First-principles data

When tetragonal In2Ga2P3As [I-4m2] is calculated with MS2 (remark: doubtful: it includes the strain energy of another functional's geometry), the ΔE relative to the Cmm2 configuration is 10.80 meV per atom.
When monoclinic AlIn3P2Sb2 [C2] is calculated with LDA (remark: doubtful: it includes the strain energy of another functional's geometry), the ΔE relative to the Cmm2 configuration is 5.292 meV per atom.
We ran HSE03 on cubic Ga2In2PAs3 [F-43m] (remark: doubtful: it includes the strain energy of another functional's geometry) and found that its ΔE relative to the Cmm2 configuration is 13.25 meV per atom.
When monoclinic NbLi3S2Se2 [Cc] (Cc site ordering, fraction of unlike pairs = 67%) is calculated with r²SCAN (remark: doubtful: a label or description may not fit the structure that was computed), the ΔE relative to the Cmm2 configuration is 0.998 meV per atom.
We ran PBEsol on InGa3P2Sb2 [Cmm2] (P1 order) and found that its ΔE relative to the Cmm2 configuration is 0.000 meV per atom.